## YRu2Ga2C (yttrium ruthenium gallium carbide) (P4/mmm, no. 123)
SevenNet-0 (machine-learned potential) results
K0: 162 GPa

## AsGaSZn (R3m, no. 160), +0.75% (0001) biaxial strain
DD-RSH-CAM results
theoretical Eg^dir: 2.029 eV

## Br3Cl3Rb2V2 (Pm, no. 6)
r2SCAN meta-GGA results
remark: not the ground state
ω_max(Γ) of the simulation cell: 314.1 cm-1

## AgAl3Bi2Te2 (silver aluminum bismuth telluride) (P-4m2, no. 115)
PET-MAD-S 1.6 (machine-learned potential) results
ΔEf: -0.21 eV/atom